First-principles data

| crystal | symmetry | case | functional | remark | ω_max(Γ) [cm⁻¹] |
|---|---|---|---|---|---|
| W2RuPt9 intermetallic | P4/mmm | - | PET-OMat-S (machine-learned potential) | without LO-TO splitting | 169 |
| magnesium zirconium sulfide (MgZrS2) | P63/mmc | - | MACE-MPA-0+D3(BJ) (machine-learned potential) | without LO-TO splitting | 327 |
| PdPtAu7 | P-31m | - | PET-OMat-S (machine-learned potential) | without LO-TO splitting | 160 |
| Pu2O2S | P-3m1 | +1.6% uniaxial strain along [0001] | DFT-r2SCAN | without LO-TO splitting | 400 |
| PtCu15 intermetallic | P-6m2 | - | SevenNet-l3i5 (machine-learned potential) | without LO-TO splitting | 262 |
| V4CrFe3 intermetallic | P4/mmm | - | PET-OMat-S (machine-learned potential) | without LO-TO splitting | 334 |
| Ag2ZnSnSeTe3 | Cm | - | MACE-MPA-0 (machine-learned potential) | without LO-TO splitting | 177 |
| Cr2Pd3Ir3 intermetallic | Fmmm | - | PET-OMat-S (machine-learned potential) | without LO-TO splitting | 251 |